Calculated properties

[r2SCAN] Co5O9 [Immm]: net magnetic moment μ = 0.28 μB/atom
[derived from G0W0 with the Bethe-Salpeter equation (from r2SCAN)] orthorhombic Li₂H₂SeS [Pma2, #28]: calculated absolute difference between the optical band gap and 5.2 eV = 0.28 eV
[r2SCAN] orthorhombic Y211 (BaY₂CuO₅) [Pnma, #62]: net magnetic moment μ = 0.00 μB/atom
[PBE] trigonal Na₂Al₂Sb₂O₇ [P-3, #147]: calculated density = 3.72 g/cm3, energy relative to competing phases = -9 meV atom⁻¹, cohesive energy per atom = 4.88 eV per atom